First-principles data

Crystal & Space group & System & Theory & Remark & Result \\
\hline
Nb3Mo4 & C2/m & - & r²SCAN & doubtful: it includes the strain energy of another functional's geometry & formation energy from the elements -0.11 eV atom⁻¹ \\
spinel Zn2SnO4 & Fd-3m & neutral Zn-on-Sn antisite, 28-atom cell & HSE03 & doubtful & computed largest gap near E_F 1.495 eV; total magnetization of the cell 2 μ_B; maximum spin magnetic moment on a single atom 0.320 μ_B \\
rhombohedral AuInSn(0001) surface & R-3m & 22.9 Å slab & r²SCAN & - & surface energy σ 0.42 J/m² \\
trigonal CGeSi(11-20) surface & P3m1 & 6.6 Å slab & GGA-PBEsol & - & workfunction 4.55 eV \\
trigonal Ga2SeTe & P3m1 & two-dimensional crystal, 1 ML & PET-OMat-S+D3(BJ) (machine-learned potential) & - & cleaving energy 0.31 J/m² \\
wurtzite aluminum phosphide(10-10) surface & - & 10.0 Å slab & r²SCAN & doubtful: it includes the strain energy of another functional's geometry & surface energy σ 0.92 J/m² \\
Ni2Cu3 & Immm & (001) surface, 12.4 Å film & optB88-vdW & doubtful: it includes the strain energy of another functional's geometry & surface energy σ 1.79 J/m² \\
B20 ruthenium monosilicide & - & neutral antisite Si on the Ru sublattice, 32-atom simulation cell & PW91 & doubtful & total magnetization of the cell 0.333 μ_B; maximum spin magnetic moment on a single atom 0.033 μ_B \\
orthorhombic Al3AsP2 & C222 & Ti substitutional on Al (next to 1 As and 3 P), 1 out of 12 & GGA-PBEsol & - & cell length a 5.551 angstrom; b lattice parameter 16.64 angstrom; lattice parameter c 5.557 angstrom; ⟨d_NN⟩ (dopant site, 4-fold coordination) 2.429 angstrom; change in cell volume per atom 0.660 % \\
orthorhombic Ag2CuSn & Pmm2 & - & GGA-PBE & - & formation energy from the elements 0.04 eV atom⁻¹ \\
PdAuSn8 & C222 & (010) surface, 5.8 Å film & r²SCAN & - & surface energy σ 0.32 J/m² \\
α-tin monoxide & P4/nmm & biaxially strained by -0.75% in the (001) plane & r2SCAN+D3(BJ)-ATM & - & electronic density of states near the Fermi level (within about 0.4 eV) 0.027 states/eV per atom \\